Calculated properties

Calculations on Co3Pd (space group P63/mmc) (transition: Curie) with r²SCAN linear response yield a linear-response mean-field estimate of the Curie point of 2555 K and a θ_CW (linear response) of 2555 K.